Computed values

r2SCAN+rVV10 gives La₄O (Pm-3m) a formation energy from the elements of -1.2 eV per atom.

DFT-r2SCAN predicts that Ca₈InPd₂ (C2/m) has a formation energy from the elements of -0.4 eV per atom.

DFT-r2SCAN predicts that Cm₃ReN₆ (Cmc2₁) has a formation energy from the elements of -1.0 eV per atom.

DFT-r2SCAN predicts that Mn5B6 (Cmmm) has a formation energy from the elements of -0.4 eV per atom.

DFT-r2SCAN predicts that Ga₅Hf₂Mo (I4/mmm) has a formation energy from the elements of -0.3 eV per atom.

r2SCAN+rVV10 predicts that Bi₂VY₆ (P-62m) has a formation energy from the elements of -0.5 eV per atom.

DFT-r2SCAN gives CCr₂Ir (R3m) a formation energy from the elements of -0.1 eV per atom.

r2SCAN+rVV10 predicts that C5H5Br2N3 (Pbcn) has a formation energy from the elements of -0.1 eV per atom.

r2SCAN+U predicts that usovite-type Ba₂CaCuF₁₄Fe₂ has a formation energy from the elements of -3.3 eV per atom.

DFT-r2SCAN gives Hf₃Mn₂Zn (P4/mmm) a formation energy from the elements of -0.1 eV per atom.

r2SCAN+U gives Ba2CeReO6 (C2/m) a formation energy from the elements of -3.0 eV per atom.

DFT-r2SCAN predicts that HfInPt₂ (P6₃/mmc) has a formation energy from the elements of -0.9 eV per atom.

r2SCAN+rVV10 gives AgBr₆Ca₂Tl (R3) a formation energy from the elements of -1.6 eV per atom.

DFT-r2SCAN predicts that GaGe₄La₂Zn₃ (P-4m2) has a formation energy from the elements of -0.5 eV per atom.

r2SCAN+rVV10 gives Cl₆CuScTl (C2) a formation energy from the elements of -1.6 eV per atom.

r2SCAN+rVV10 predicts that C6H13Cl2NO (P-1) has a formation energy from the elements of -0.3 eV per atom.

DFT-r2SCAN predicts that AcAu₂Si₂Y (P-3m1) has a formation energy from the elements of -0.9 eV per atom.

r2SCAN+U gives CaCo₃O₁₂Pd₄ (Im-3) a formation energy from the elements of -1.1 eV per atom.

DFT-r2SCAN predicts that Sc2ZrSn (P4/mmm) has a formation energy from the elements of -0.4 eV per atom.

r2SCAN+rVV10 gives CoIn₂LaTe (P4/mmm) a formation energy from the elements of -0.6 eV per atom.

r2SCAN+U gives ordered Sr₂CuW₀.₈Mo₀.₂O₆ (I4/m) a formation energy from the elements of -2.5 eV per atom.

r2SCAN+rVV10 predicts that AgBr₆HgU (P-31c) has a formation energy from the elements of -1.0 eV per atom.

r2SCAN+U gives Br₈Ce₃Na (R-3m) a formation energy from the elements of -2.0 eV per atom.

r2SCAN+rVV10 predicts that C20H14F2 (P21/c) has a formation energy from the elements of -0.1 eV per atom.

r2SCAN+U gives BaCu₂O₁₀PtSr₂Y₂ (Cm) a formation energy from the elements of -2.5 eV per atom.

r2SCAN+rVV10 gives SrCoZnP (P4/nmm) a formation energy from the elements of -0.6 eV per atom.

r2SCAN+rVV10 predicts that C₁₈H₁₄ClP (P-1) has a formation energy from the elements of 0.0 eV per atom.

DFT-r2SCAN gives Sc5Sb (Cmmm) a formation energy from the elements of -0.4 eV per atom.

DFT-r2SCAN predicts that ordered Mg₀.₅Zn₀.₅S (Cm) has a formation energy from the elements of -1.3 eV per atom.

DFT-r2SCAN predicts that Co5Ir (C2/m) has a formation energy from the elements of 0.0 eV per atom.

DFT-r2SCAN gives CuO₃Pd (Cmmm) a formation energy from the elements of -0.6 eV per atom.

DFT-r2SCAN predicts that ordered LiSn₀.₅Si₀.₅S₂ (Cm) has a formation energy from the elements of -1.0 eV per atom.